First-principles data

Calculations on bis(N,N'-diisopropylacetamidinato)magnesium adsorbed on α-cristobalite SiO2(101) with 4.9 single silanols per nm² (coverage 0.61 per nm², intact) with r2SCAN+rVV10 (remark: at best metastable, as a reacted form is lower in r2SCAN+rVV10) yield a shortest Mg(adsorbate)-O(surface) bond length of 2.12 Å, a shortest hydrogen bond donated by surface O-H groups, H···N distance of 1.58 Å, a largest adsorption-induced change in Mg-N bond length of 0.265 Å and a largest adsorption-induced change in C-N bond length of 0.031 Å.
Calculations on MgCp2 adsorbed on β-Si3N4(0001) with 6.0 OH and 6.0 NH per nm² (coverage 0.67 per nm², intact) with r2SCAN+rVV10 (remark: the surface is metastable, as it has a lower form) yield a shortest Mg(adsorbate)-O(surface) bond length of 2.17 Å, a largest adsorption-induced change in Mg-C bond length of 0.192 Å and a largest change in carbon-carbon bond length on adsorption of -0.015 Å.
Calculations on MgCp2 adsorbed on amorphous Al2O3 with 7.2 OH per nm² (coverage 0.90 per nm², intact) with r2SCAN+rVV10 (remark: partly dissociated, with a bond stretched by over 18%; one small patch, and a learned potential made the glass; the surface is metastable, as it has a lower form; a bond of the surface opens) yield a shortest Mg(adsorbate)-O(surface) bond length of 2.03 Å, a shortest C(adsorbate)-Al(surface) bond length of 2.08 Å, a largest adsorption-induced change in Mg-C bond length of 2.138 Å, a largest change in carbon-carbon bond length on adsorption of -0.040 Å and a largest adsorption-induced change in C-H bond length of 0.010 Å.